First-principles data

- trigonal AlNO$_4$ (P3$_1$21, no. 152): DFT (PBE) electron band mass 0.58 m₀
- tetragonal Sc$_5$In$_2$N$_7$ (I4/mmm, no. 139), biaxially strained by +2% in the (110) plane, cell otherwise fixed: DFT (r2SCAN) electron band mass 0.31 m₀
- calcite CaCO$_3$ (R$\bar{3}$c, no. 167), [1$\bar{1}$00], [0001] shear strain component = +1.5%: WC (remark: doubtful) electron band mass 2.13 m₀
- scheelite-type SrWO$_4$, (001)-plane biaxial strain: -4.5%: DFT (r2SCAN) electron band mass 4.22 m₀